Na2In2Se3S (C2)
functional: r2SCAN+rVV10
nearest neighbours (In–S): 2.47 Å
nearest neighbours (In–Se): 2.58 Å
nearest neighbours (Na–S): 2.76 Å

Sc5Ir6Zn (Immm)
functional: r²SCAN
mean Bader charge (Sc): 1.62 e
mean Bader charge (Ir): -1.43 e
mean Bader charge (Zn): 0.48 e

Tl2CuNiCl6 (I4/mmm)
functional: r2SCAN+U
hole mass (in the ab plane): 1.3 m_e
hole mass (along c): 13 m_e

Y3FeC3 (Cmcm)
functional: r²SCAN
states at the Fermi level per eV per atom of its element (Y 4d): 0.41
states at the Fermi level per eV per atom of its element (Fe 3d): 0.38
states at the Fermi level per eV per atom of its element (C 2p): 0.14

Sr3Pt4In4 (Immm)
functional: r²SCAN
reflectance (450 nm): 42 %
reflectance (550 nm): 52 %
reflectance (633 nm): 57 %
reflectance (650 nm): 58 %

Hf4CoNiAs2 (Pm)
functional: r²SCAN
field gradient Vzz (Co): -4.20 ×10²¹ V/m²
field gradient's asymmetry (Co): 0.35
quadrupole coupling size (Co): 42.7 MHz
highest NQR line (Co): 9.03 MHz
field gradient Vzz (Ni): -3.83 ×10²¹ V/m²
field gradient's asymmetry (Ni): 0.68

Ag3Mn3TiS8 (R-3m)
functional: r²SCAN
field gradient Vzz (Ti): 0.39 ×10²¹ V/m²
field gradient's asymmetry (Ti): 0.00
quadrupole coupling size (Ti): 2.35 MHz
highest NQR line (Ti): 0.504 MHz

BaAu3Ga (P4/nmm)
functional: r²SCAN
interband ε2 (0.5 eV): 77
interband ε2 (0.75 eV): 46
interband ε2 (1 eV): 29
interband ε2 (1.25 eV): 20
interband ε2 (1.5 eV): 12
interband ε2 (2 eV): 11

CaPd6Cu6 (Immm)
functional: r²SCAN
colour CIELAB (L*): 79
colour CIELAB (a*): 2
colour CIELAB (b*): 5
colour CIELAB (C*): 5

SrNi4P3 (P4/mmm)
functional: r²SCAN
nearest neighbours (Ni–P): 2.22 Å
nearest neighbours (Sr–P): 3.20 Å

Sc4SiCSb (Cmcm)
functional: r²SCAN
electrons per atom (filled shells, Sc 3d): 1.8
band centre from the Fermi level (filled shells, Sc 3d): -2.68 eV
electrons per atom (filled shells, Si 3p): 3.5
band centre from the Fermi level (filled shells, Si 3p): -2.29 eV
electrons per atom (filled shells, C 2p): 3.5
band centre from the Fermi level (filled shells, C 2p): -3.17 eV

Mn5Ru (Cmmm)
functional: r²SCAN
field gradient Vzz (Ru): -0.70 ×10²¹ V/m²
field gradient's asymmetry (Ru): 0.66
quadrupole coupling size (Ru): 7.77 MHz
highest NQR line (Ru): 2.18 MHz

RbPbPO4 (P21/m)
functional: HSE
calculated least direct gap: 4.87 eV
calculated band gap with spin-orbit coupling: 4.60 eV
calculated least direct gap with spin-orbit coupling: 4.61 eV

SmMn(SeO3)2Cl (P-1)
functional: r2SCAN+U
mean Bader charge (Sm): 2.31 e
mean Bader charge (Mn): 1.56 e
mean Bader charge (Se): 2.08 e
mean Bader charge (Cl): -0.76 e
mean Bader charge (O): -1.21 e

Zr3PdPt2Ga2Al (Amm2)
functional: r²SCAN
absorption of a small sphere in water (400 to 700 nm): 12 μm²/μm³
absorption of a small sphere in water (700 to 1350 nm): 3.9 μm²/μm³

CsH2PO4 (P21)
functional: r²SCAN
bulk over shear modulus: 2.20
longitudinal sound speed: 3.36 km/s
transverse sound speed: 1.79 km/s
mean sound speed: 2.00 km/s
Debye temperature: 243 K
minimum lattice thermal conductivity: 0.64 W/(m K)